Simulation summary

Formula & Symmetry & Case & Theory & Result \\
\hline
Pb2 Sn1 Sr1 Te4 & P4/mmm, tetragonal & +1.5% [110]/[001] shear strain & DFT (r2SCAN) & mean distance to the closest neighbouring atom 3.237 Å; shortest center-to-vertex distance in the Sn coordination polyhedron 3.205 Å; longest Sn–X distance (X = first-shell neighbor) 3.268 Å \\
Co1 Si2 Zr2 & C2/m, monoclinic & +1.5% [001] uniaxial strain, lateral dimensions fixed & DFT (r2SCAN) & mean distance to the closest neighbouring atom 2.476 Å; shortest center-to-vertex distance in the Co coordination polyhedron 2.258 Å; longest Co–X distance (X = first-shell neighbor) 2.414 Å \\
Ni1 Sb1 Sn1 & R$\bar{3}$m, rhombohedral & (0001)-plane biaxial strain: -1.5%, cell clamped out of plane & DFT (r2SCAN) & mean distance to the closest neighbouring atom 2.662 Å; shortest center-to-vertex distance in the Sn coordination polyhedron 2.646 Å; longest Sn–X distance (X = first-shell neighbor) 3.103 Å \\
Al2 As4 In1 N7 & R3m, rhombohedral & lattice parameters set to InGa$_{4}$Al$_{2}$N$_{7}$ values & DFT (PBEsol) & mean distance to the closest neighbouring atom 1.881 Å; average nearest-neighbor distance at the 4-coordinate As site 2.032 Å \\